alpha-quartz GeO2, nearest-neighbor P_Ge–V_Ge pair, charge -1, C1 symmetry, local vibrational mode: the highest of 6 found about its light atoms, mainly a stretch of O-P
functional: RPBE at r²SCAN's lattice
remark: its lab check passed, but had no case like this; further local modes may be missing
harmonic wavenumber: 1242 cm-1

β-Si3N4(0001) with surface densities of 6.0 nm⁻² for NH2 and 6.0 nm⁻² for NH, band of the antisymmetric N-H stretch of hydrogen-bonded NH2 bonded to Si (mixed with the antisymmetric N-H stretch of weakly hydrogen-bonded NH2 bonded to Si; one mode per cell) at the reacting site after the step Ru(dmbd)(CO)3 → Ru(dmbd)(CO)2* + CO (dmbd = 2,3-dimethylbutadiene), in-plane cell area of 1.5 nm²
functional: PBEsol
remark: such values missed their lab check in r2SCAN+rVV10; the product may have lower forms
harmonic wavenumber: 3498 cm-1

cubic In2O3, interstitial vanadium diffusion, path: the lowest for long-range travel, charge +3
functional: r2SCAN
remark: energies and stresses disagree on it; not checked against measurements
migration volume (positive if pressure raises the barrier): 6.6 Å³

tetragonal SrTiO3 [I4/mcm], Co on Ti's site, charge 0, spin 1/2, about C1 symmetry, nucleus: O with 1 Co at 1.82 Å, 1 Ti at 2.16 Å and 4 Sr at 2.67 to 2.74 Å, 1.82 Å from the atom with the most spin
functional: r²SCAN on HSE06 geometries
remark: some of the distortion may be the host's own
quadrupole coupling eQVzz/h of ¹⁷O: -7.20 MHz
net spin on the atom (in its Voronoi cell): 0.096 electrons